First-principles data

compound; space group; theory; remark; formation energy per atom [eV/atom]
Sr4AgAu3Bi4; P-43m; AM05; -; -0.66
Mo3V2; No. 166; PET-OMAD-S (machine-learned potential); -; -0.13
AgLa2P2O; No. 12; DFT-r2SCAN; -; -1.88
rubidium hexafluoridobromate(V); No. 166; SevenNet-l3i5 (machine-learned potential); -; -1.60
Ni4Co2PtMnB8; No. 8; DFT (LDA); doubtful: it includes the strain energy of another functional's geometry; -0.32
Cu2CoBr4; I-42m; r²SCAN+rVV10; -; -0.63
RaSb2O6; No. 162; DFT-HSE06; -; -1.89
BiSb3S8; Cm; r²SCAN+D3(BJ); -; -0.35
Al4Co5Ta; No. 123; DFT-PBEsol; -; -0.53
clinopyroxene CoSrGe2O6; -; r²SCAN+rVV10; doubtful: it includes the strain energy of another functional's geometry; -2.09
WIr3ZrHf; No. 160; r²SCAN+D3(BJ); -; -0.69
Co2ZrHf5; No. 8; SevenNet-l3i5 (machine-learned potential); -; -0.27